Q: What does hybrid DFT (HSE06) give for substitutional Se on the O site (Se(O)) in bixbyite indium sesquioxide (charge +1, spin 1/2, about C1 symmetry, nucleus: In with 5 O at 2.09 to 2.24 Å and 1 Se at 2.90 Å, 2.9 Å from the atom with the most spin) (remark: this charge is never the stable one; the isotropic part lacks core polarization)?
A: The ¹¹⁵In hyperfine A-tensor eigenvalue with the smallest absolute value is 28.7 MHz, the intermediate-magnitude principal value of the ¹¹⁵In hyperfine tensor is 29.9 MHz and the ¹¹⁵In HFC tensor principal value of greatest magnitude is 67.3 MHz.

Q: What does hybrid DFT (HSE06) give for the C–Cd complex (C(P)–Cd(In)) in indium monophosphide (InP) (charge -1, spin 1/2, about C3v symmetry, nucleus: In with 4 P at 2.56 to 2.57 Å, 6.24 Å from the atom with the most spin, mean of 3 alike) (remark: rough, as it's sensitive to the k-mesh; the isotropic part lacks core polarization)?
A: The ¹¹⁵In hyperfine A-tensor eigenvalue with the smallest absolute value is 2.03 MHz, the intermediate-magnitude principal value of the ¹¹⁵In hyperfine tensor is 2.51 MHz and the ¹¹⁵In HFC tensor principal value of greatest magnitude is 10.5 MHz.